DFT results

compound, symmetry, system, theory, remark, vacuum work function [eV]
EuGe2-type strontium digermanide, -, "(11-20)-oriented surface, 10.3 Å thin film", HSE, "doubtful: the k-mesh, or the interpolation on it, may be too coarse", 3.64
CoGa, -, "(110) film, about 12 Å thick, with Al for the outermost Ga", r²SCAN, -, 4.92
SnBi2Te4, -, "iodine-for-tellurium substitution (6-fold site) in a sheet, doped with 6.25% iodine", GGA-PBE, doubtful, 4.12
ZrSeTe, P3m1, "sheet, 3 layers", vdW-DF-C09, doubtful, 4.96